Calculated properties

With PET-OMat-S (machine-learned potential), we obtain for Be3ZnSe4 (P-43m, cubic) (at 2.5 GPa) (remark: without LO-TO splitting) a maximum zone-center phonon frequency (no LO-TO splitting) of 563 cm⁻¹.
Calculations on LaTi2Ga2 (I4/mmm, tetragonal) (on the lattice of LaSc2Ga2) with DFT (PBEsol) yield a mean density of states in a window of roughly ±0.2 eV centred on E_F of 1.073 states/eV per atom, a spin polarisation of the electronic states near the Fermi level of 13.40 % and a maximum site-projected spin moment of 0.735 Bohr magnetons.
Calculations on Al3Ga2Sb2As3 (Cm) with DFT (PBEsol) yield an average volume per atom of 25 Å³/atom.
With hybrid DFT (HSE06), we obtain for rhombohedral double perovskite La2MnNiO6 a maximum site-projected spin moment of 2.820 Bohr magnetons. As measured, La2MnNiO6 (double perovskite) has an ordered moment of 3 μB (ceramic, for Mn, neutron diffraction).